{"compound": "NaSbBr4", "system": "two-dimensional (2D) nanosheet", "method": "DFT-LDA", "conduction-band effective mass [m₀]": 0.44}
{"compound": "MgHg2Zn5Te8", "space_group": "P3m1", "method": "GGA-PBEsol", "remark": "doubtful: the gap is so narrow that the bands may be inverted", "directionally averaged hole effective mass (harmonic mean) [m₀]": 0.146}
{"compound": "ScGe2SbSe5", "system": "two-dimensional (2D) nanosheet, -1.5% equibiaxial in-plane strain", "method": "GGA-PBEsol", "remark": "doubtful", "ionization potential (IP) [eV]": 4.64}
{"compound": "VPtTe4", "space_group": "P2/m", "system": "+1.5% (100) biaxial strain", "method": "PBE+D3(BJ)", "longest Te bond length in the first coordination shell [Å]": 2.744, "εzz (z normal to the (100) plane) [%]": -1.714}
{"compound": "CdGeSb2Te5", "space_group": "P3m1", "method": "DFT-LDA", "remark": "doubtful: the gap is so narrow that the bands may be crossed or inverted", "calculated minimum direct energy gap [eV]": 0.313}
{"compound": "PdNi", "space_group": "P-3m1", "method": "GGA-PBE", "near-Fermi-level density of states (DOS, window half-width ≈ 0.2 eV) [states/eV per atom]": 1.929, "avg. Fermi velocity vF [10⁵ m/s]": 2.058, "DOS spin polarization near EF [%]": -74.33, "largest single-site spin moment (m_max) [μB]": 0.830}
{"compound": "BaAg2ZrTe4", "space_group": "Cmm2", "method": "AM05", "conduction-band effective mass [m₀]": 0.51}
{"compound": "GeSi5", "space_group": "I-4m2", "system": "-0.75% (001) biaxial strain", "method": "GFN1-xTB (tight binding)", "average volume per atom [A^3/atom]": 22.2}
{"compound": "Si3GeSn2", "space_group": "I-4m2", "method": "HSE06@PBE", "calculated minimum direct energy gap [eV]": 0.800}
{"compound": "B5AlN6", "space_group": "R3", "system": "+2% uniaxial strain parallel to [0001]", "method": "GGA-PBE", "average lateral strain [%]": -0.246}
{"compound": "PdFe2Co", "space_group": "P-6m2", "method": "GGA-PBE", "magnetic moment [μB/atom]": 1.82}
{"compound": "lonsdaleite germanium", "system": "+1% uniaxial strain parallel to [11-20]", "method": "GGA-PBE", "E_strain [meV atom⁻¹]": 0.657, "uniaxial normal stress (compression negative) [GPa]": 1.008}
{"compound": "HfCoNiSi2", "space_group": "I-4m2", "system": "+0.75% biaxial strain in the (100) plane", "method": "DFT-LDA", "magnetic moment [μB/atom]": 0.00}
{"compound": "AgAuCu3Al5", "space_group": "Cm", "system": "-2% (100) biaxial strain", "method": "GGA-PBE", "average volume per atom [A^3/atom]": 15.2}
{"compound": "RbZn2BO3Br2", "space_group": "R32", "method": "SevenNet-0 (machine-learned potential)", "E_f [eV atom⁻¹]": -1.82}
{"compound": "WSeTe", "system": "two-dimensional (2D) nanosheet, uniaxial ΔL/L0 = -1% along the in-plane direction orthogonal to a shortest lattice vector", "method": "HSE", "calculated band gap Eg [eV]": 1.92}